r2SCAN predicts that Ir2Si3 [P2_1/m] has an enthalpy of formation of -0.61 eV/atom. r2SCAN+rVV10 predicts that Ba4PdP2 [I-42d] has a net magnetization of 0.00 Bohr magnetons per atom.